First-principles data

Task: estimate the DFT (PBE) result for KLaGeSe4 [P21].
Answer: theoretical direct band gap 1.67 eV

Task: estimate the r2SCAN meta-GGA result for WTaNaO6 [I4/mmm].
Answer: volume 13 Å³/atom

Task: estimate the r2SCAN+U+rVV10 result for RbWCl4 [P4/mmm].
Answer: max. atomic moment 1.85 μ_B, saturation magnetization 0.00 T and energy advantage of parallel spin alignment over the best alternative arrangement -123.4 meV per magnetic atom

Task: estimate the r2SCAN meta-GGA result for Pd4Co5Lu [I4/mmm].
Answer: ρ_calc 10.88 g cm⁻³, energy relative to the most stable decomposition products 32 meV per atom, cohesive energy 4.78 eV per atom and DOS at EF 0.60 per eV per atom

Q: What does HSE06 hybrid DFT give for La4O4Te3I4 [P2]?
A: The theoretical E_gap is 2.0 eV.

Q: What does r2SCAN+rVV10 give for RbRu2O6H [Imm2]?
A: The volume is 12 Å³/atom.

Task: estimate the r2SCAN meta-GGA result for OsMoVB6 [P3m1] (spin-unpolarized).
Answer: ρ_calc 8.46 g cm⁻³, cohesive energy 6.64 eV per atom and DOS at EF 0.25 per eV per atom

Task: estimate the DFT (PBE) result for Ni2NaKF6 [Fm-3m].
Answer: volume 13 Å³/atom

Q: What does r2SCAN meta-GGA give for Ir2MnAl [R-3m]?
A: The r²SCAN-calculated μ_0M_s is 0.00 T.

Task: estimate the r2SCAN meta-GGA result for MnNiSe2 [R3m].
Answer: max. atomic moment 4.24 μ_B, saturation magnetization 0.48 T and energy advantage of parallel spin alignment over the best alternative arrangement 47 meV per magnetic atom

Q: What does r2SCAN meta-GGA give for Tc3AlC [Pm-3m]?
A: The ρ_calc is 8.36 g cm⁻³, the energy relative to the most stable decomposition products is 265 meV per atom, the cohesive energy is 6.03 eV per atom and the DOS at EF is 0.63 per eV per atom.

Task: estimate the r2SCAN meta-GGA result for LaKP2S6 [Pc].
Answer: magnetic moment per atom 0.0 Bohr magnetons per atom